Computed values

According to DFT-r2SCAN, GeIn₄Mg₂Na₈S₁₁Se₄SnTe in P1, no. 1 has a net spin moment of 0.00 μB/atom.

According to r2SCAN+rVV10, Cs₂HfLi₆Te₆ in R3̄, no. 148 has a net spin moment of 0.00 μB/atom.